First-principles data

* La3Zn4Sn4 [No. 71]: DFT-r2SCAN nearest neighbours (Zn–Sn) 2.57 Å, nearest neighbours (La–Sn) 3.40 Å, nearest neighbours (La–Zn) 3.42 Å
* Rh2Se2BrCl [No. 8]: r2SCAN+rVV10 nearest neighbours (Rh–Se) 2.40 Å, nearest neighbours (Rh–Cl) 2.50 Å, nearest neighbours (Rh–Br) 2.59 Å
* MnFe2 [I41/amd]: DFT-r2SCAN nearest neighbours (Fe–Fe) 2.53 Å, nearest neighbours (Mn–Mn) 2.59 Å
* La3CuAu3 [No. 44]: DFT-r2SCAN nearest neighbours (Cu–Au) 2.52 Å, nearest neighbours (Au–Au) 2.94 Å, nearest neighbours (La–Cu) 2.98 Å, nearest neighbours (La–Au) 3.09 Å